formula & symmetry & system & functional & theoretical band gap [eV] \\
\hline
CoPd₅ & #155 & (0001) in-plane biaxial strain of -3% & hybrid DFT (HSE06) & 0.0 \\
LaPdCuLi & R3m & +2.4% shear strain between [11-20] and [1-100] & DFT (PBEsol) & 0.0 \\